{"formula": "non-crystalline In-Zn oxide of metal composition In:Zn = 5:1", "case": "In atom (bonded to 5 O at 2.06 to 2.20 Å), non-defective cell, melt-quench realization 7", "xc": "LAK on r2SCAN geometries", "remark": "such values missed their lab check, which had only other elements; a learned potential made the glass; the sign means little, as η is near 1", "¹¹⁵In nuclear quadrupole coupling constant (C_Q) [MHz]": -68}
{"formula": "2H-MoS2 (P63/mmc) with Sn on 4.17% of the Mo sites (7.7×10²⁰ cm⁻³)", "case": "bulk layered crystal, periodic array of neutral dopants, at the undoped r2SCAN+rVV10 lattice, site symmetry mm2, no spin-orbit coupling", "xc": "TASK on r2SCAN+rVV10 geometries", "remark": "not checked against measurements; another form is close in energy, and other methods may prefer it; its carriers are neither clearly free nor bound", "theoretical energy gap between the highest occupied and lowest unoccupied bands of the doped cell on the k-point mesh [eV]": 0.161}
{"formula": "(101) surface of α-cristobalite SiO2 with a single-silanol density of 4.9 nm⁻²", "case": "C atom (in C4H12NO3Si; bonded to 3 H and C; one of 2 alike) of the adsorbed product of the step O-SiH2(NEt2)* + O3 → O-SiH(NEt2)(OOOH)* (earlier: SiH2(NEt2)2 binds at O-H and loses NEt2 as HNEt2), coverage 0.61 × 10¹⁴ cm⁻²", "xc": "PBEsol ΔSCF on r2SCAN+rVV10 geometries", "remark": "not checked against measurements; the product may have lower forms", "C 1s core-level shift (CLS) relative to C bonded to 3 H and C in gas-phase SiH2(NEt2)2 [eV]": -0.02}
{"formula": "amorphous multicomponent oxide with In, Ga and Zn cations in a mole ratio of 1:3:6", "case": "O atom (bonded to 2 Ga and 1 Zn; 3.45 Å from the defect) at an O vacancy (charge +2; the missing O was bonded to 1 In and 3 Zn; nearest metals Zn at 2.2 Å, Zn at 2.2 Å, Zn at 2.3 Å, In at 2.4 Å and Zn at 3.0 Å)", "xc": "r²SCAN", "remark": "not checked against measurements; a learned potential made the glass; includes a lasting rearrangement of the glass; without the cell's charged background, about 0.2 eV higher per unit of positive charge; with the core hole its sign may differ", "initial-state O 1s core-level binding energy shift relative to the O average in the defect-free film [eV]": 0.42, "initial-state O 1s core-level shift (CLS) from the same atom's binding energy in the pristine structure [eV]": 0.19}
{"formula": "cubic yttria", "case": "Fe_Y center, charge +1, spin 2, on the Y site with 6 O at a mean 2.28 Å, about Ci symmetry, nucleus: Fe with 6 O at 1.94 to 2.26 Å, part of the defect and with the most spin", "xc": "DD-PBE0 on HSE06 geometries", "remark": "transition-metal guests' couplings missed their lab check; the orbital term is left out, and may be large", "isotropic hyperfine constant a of iron-57 [MHz]": -12.9, "⁵⁷Fe dipolar hyperfine parameter A_dip (A∥ = A_iso + 2A_dip) [MHz]": 2.67}
{"formula": "the gas-phase protolysis SiH(OCH3)3 + H2 → SiH2(OCH3)2 + CH3OH", "xc": "transition-state theory with Eckart tunneling on PW6B95-D3(BJ)//ωB97X-D3(BJ)", "remark": "the same calculation in ωB97M-V missed its lab check on rates", "log₁₀[k∞(100 °C)/(cm³ molec⁻¹ s⁻¹)]": -42.7, "log₁₀[k∞(200 °C)/(cm³ molec⁻¹ s⁻¹)]": -36.4, "log₁₀[k∞(300 °C)/(cm³ molec⁻¹ s⁻¹)]": -32.2, "log₁₀[k∞(400 °C)/(cm³ molec⁻¹ s⁻¹)]": -29.3}
{"formula": "gas-phase ligand exchange PtH(MeCp)(CH3)2 + BH3 → PtH2(MeCp)(CH3) + BH2CH3", "xc": "transition-state theory with Eckart tunneling on ωB97M-V//ωB97X-D3(BJ)", "remark": "not checked against measurements; a lower saddle may exist", "log₁₀[k∞(100 °C)/(cm³ molec⁻¹ s⁻¹)]": -23.7, "log₁₀[k∞(200 °C)/(cm³ molec⁻¹ s⁻¹)]": -21.6, "log₁₀[k∞(300 °C)/(cm³ molec⁻¹ s⁻¹)]": -20.1, "log₁₀[k∞(400 °C)/(cm³ molec⁻¹ s⁻¹)]": -19.1}
{"formula": "θ-aluminum oxide", "sg": "C2/m", "case": "nearest-neighbor N_O–N_O pair, charge +1, spin 1/2, on the O site with 3 Al at a mean 1.79 Å and the O site with 3 Al at a mean 1.79 Å, about C2h symmetry, nucleus: O with 3 Al at 1.76 to 1.88 Å, 2.96 Å from the atom with the most spin, mean of 4 alike", "xc": "PBEsol on HSE06 geometries", "remark": "this charge is never the stable one", "¹⁷O isotropic hyperfine coupling constant [MHz]": -0.49, "anisotropic part b of the ¹⁷O hyperfine interaction (A∥ = a_iso + 2b) [MHz]": -2.17, "¹⁷O CQ [MHz]": 2.45, "N↑ − N↓ in the atom's Voronoi cell [electrons]": 0.013}
{"formula": "bare Ir(111) surface", "case": "O atom (bonded to C and Ti, and to Ir of the surface; one of 3 alike) of intact adsorbed Ti(OMe)4, coverage 0.98 × 10¹⁴ cm⁻²", "xc": "r2SCAN+rVV10", "bond distance R(O–C) [Å]": 1.42, "bond distance R(O–Ti) [Å]": 2.03, "O–Ir(surf) bond length [Å]": 2.09, "Δz above the uppermost heavy atom of the adsorbate-free surface [Å]": 2.1}
{"formula": "pristine Al(111) surface", "case": "reaction MoOCl4 → MoOCl3* + Cl* (dissociative adsorption), 1.10 nm² surface cell", "xc": "transition-state theory on rev-vdW-DF2//r2SCAN+rVV10", "remark": "r2SCAN+rVV10 missed its lab check on barriers; a lower path may exist; a structure isn't fully relaxed; the saddle may be that of another motion", "log10 of the rate coefficient in s⁻¹ for crossing the barrier out of the adsorbed state at 100 °C": 11.8, "log10 of the rate coefficient in s⁻¹ for crossing the barrier out of the adsorbed state at 200 °C": 11.9, "log10 of the rate coefficient in s⁻¹ for crossing the barrier out of the adsorbed state at 300 °C": 12.0, "log10 of the rate coefficient in s⁻¹ for crossing the barrier out of the adsorbed state at 400 °C": 12.1}
{"formula": "ordered Hf0.5Zr0.5O2", "sg": "Pc", "case": "nearest-neighbor Si_Hf–W_Hf pair, polar orthorhombic phase, Hf and Zr in alternate (001) planes, charge -1, spin 3/2, about C1 symmetry, nucleus: O with 1 Zr at 2.09 Å, 1 W at 2.13 Å and 1 Hf at 2.14 Å, 2.13 Å from the atom with the most spin", "xc": "DD-PBE0 on HSE06 geometries", "¹⁷O isotropic hyperfine coupling constant [MHz]": 1.75, "anisotropic part b of the ¹⁷O hyperfine interaction (A∥ = a_iso + 2b) [MHz]": 1.68, "N↑ − N↓ in the atom's Voronoi cell [electrons]": 0.100}
{"formula": "H_i point defect near the interface of a-HfO2 on a-Al2O3", "case": "host a-HfO2, depth from interface 1: 2.7 Å, bonded neighbors: 1 O at q = +1, 2 Hf at q = -1, Fermi level: VBM of a-HfO2, reservoir: H2 molecules", "xc": "r²SCAN", "remark": "one site in one model; not checked against measurements", "formation energy (q = -1) [eV]": 3.16}